formula  case  functional  remark  result
bare cubic TaN(100), distorted  reaction Ru(EtCp)(dmpd) → C14H19Ru* + H* (by C-H scission, on the surface's metal atoms; Ru(EtCp)(dmpd) = (2,4-dimethylpentadienyl)(ethylcyclopentadienyl)ruthenium), lateral cell area: 1.54 nm²  r2SCAN+rVV10  a structure isn't fully relaxed; its electronic state is in doubt; other bonds change too; the ideal slab's distortion is peculiar to this cell  net Bader charge of the reacting Ta atom at the TS 1.96 e; net Bader charge of the reacting C atom at the TS -0.44 e; net Bader charge of the reacting H atom at the TS -0.18 e
amorphous Ta$_{2}$O$_{5}$ film surface with an areal OH density of 4.7/nm²  reaction C2H5O* + H2O → EtOH + OH* at a full inhibitor layer of ethanol (bound by EtOH + OH* → C2H5O* + H2O; 4.7 per nm²), lateral cell area: 1.27 nm²  r2SCAN+rVV10  one patch of a glass that a learned potential made; the slab has a lower form  net Bader charge of the reacting Ta atom at the TS 3.02 e; net Bader charge of the reacting H atom at the TS 0.63 e